Computed values

According to PBEsol ΔSCF on r2SCAN+rVV10 geometries, a surface Mo atom (bonded to O and 10 Mo, and to C of the adsorbate; 1.1 Å below the adsorbate-free surface's top heavy atom) beside intact adsorbed benzaldehyde on Mo(110), with half a layer of O in threefold hollows (2×1) (coverage 0.89 per nm²) (remark: its lab check passed, but had no case like this) has a Mo 3d5/2 binding energy (referenced to the Fermi level, calibrated to one measured line) of 227.82 eV and a Mo 3d5/2 binding energy shift relative to the substrate peak of -0.07 eV.